crystal  symmetry  system  method  remark  result  experiment
Lu$_{2}$ZnO$_{4}$  C2/m  -  HSE06  -  unit-cell edge length a 13.24 Å; unit cell dimension b 3.461 Å; unit-cell parameter c 9.652 Å  -
MnCo2Ge  Fm-3m  Re substituting for Mn, 1 in 8  r2SCAN  -  unit-cell edge length a 5.715 Å; avg. dopant–NN distance (8 neighbors) 2.472 Å; change in average atomic volume 1.559 %  -
Ag$_{3}$InAl$_{2}$Se$_{6}$  I$\bar{4}$  Pb on the Al site (site 3 of 3), 1 of 4 replaced  r2SCAN  -  unit-cell edge length a 6.080 Å; unit-cell parameter c 34.87 Å; avg. dopant–NN distance (4 neighbors) 2.809 Å; change in average atomic volume 4.314 %  -
HgRhF6  R-3  -  r2SCAN  -  unit-cell edge length a 5.147 Å; unit-cell parameter c 14.64 Å  a = 5.133 Å (LiSbF6 type)
AuGaTe$_{2}$  P1  -  r²SCAN+D3(BJ)  -  unit-cell edge length a 4.338 Å; unit cell dimension b 7.519 Å; unit-cell parameter c 8.193 Å  -
Hf$_{2}$Zr$_{2}$N$_{3}$  Cm  O on the N site (site 3 of 6), 1 of 18 replaced  PBEsol  -  unit-cell edge length a 5.521 Å; unit cell dimension b 3.183 Å; unit-cell parameter c 21.20 Å; avg. dopant–NN distance (6 neighbors) 2.334 Å; change in average atomic volume 0.062 %  -
CoNiCuAl$_{2}$  P3m1  Pt on the Cu site, 1 of 6 replaced  r2SCAN  -  unit-cell edge length a 3.926 Å; unit-cell parameter c 4.892 Å; avg. dopant–NN distance (11 neighbors) 2.644 Å; change in average atomic volume 0.856 %  -
LiHFeAsO$_{5}$  P$\bar{1}$  Br on the O site (site 4 of 5), 1 of 20 replaced  r2SCAN  not the ground state  unit-cell edge length a 5.377 Å; unit cell dimension b 5.598 Å; unit-cell parameter c 7.563 Å; change in average atomic volume 5.689 %  -
AuCuZn$_{2}$  Pmmn  Mn on the Cu site, 1 of 8 replaced  r2SCAN  -  unit-cell edge length a 4.433 Å; unit cell dimension b 5.534 Å; unit-cell parameter c 4.633 Å; avg. dopant–NN distance (12 neighbors) 2.750 Å; change in average atomic volume 0.786 %  -
Ti$_{5}$Te$_{4}$  I4/m  Co on the Ti site (12-fold site), x_Co = 20%  PBEsol  -  unit-cell edge length a 9.724 Å; unit-cell parameter c 3.847 Å; avg. dopant–NN distance (12 neighbors) 2.779 Å; change in average atomic volume -2.142 %  -
CdZn$_{2}$SSe$_{2}$  C222  -  HSE06  -  unit-cell edge length a 3.957 Å; unit cell dimension b 6.962 Å; unit-cell parameter c 9.306 Å; mass density 5.611 g/cc; mean nearest-neighbour distance 2.493 Å; average distance between Se and its 4 nearest neighbours 2.574 Å  -
In$_{4}$Ga$_{3}$N$_{7}$  Cm  Sn on the In site (site 3 of 4), 1 of 12 replaced  r2SCAN  -  unit-cell edge length a 5.857 Å; unit cell dimension b 3.381 Å; unit-cell parameter c 19.61 Å; avg. dopant–NN distance (4 neighbors) 2.068 Å; change in average atomic volume 0.261 %  -